DFT (PBEsol) gives ordered ZnS0.75Se0.25 (P-4m2, tetragonal) an incompressibility of 75 GPa.
HSE06 hybrid DFT gives Na4GaBr5 (C2/m) (on the lattice of Na4GaI5) a calculated minimum direct energy gap of 4.473 eV.
r2SCAN meta-GGA gives Mn7Cr (I4/mmm) (remark: doubtful) a magnetic moment of 0.88 μB/atom.
PET-OMat-S (machine-learned potential) gives ScTl3C3 (P63/mmc) a formation enthalpy of 1.05 eV atom⁻¹.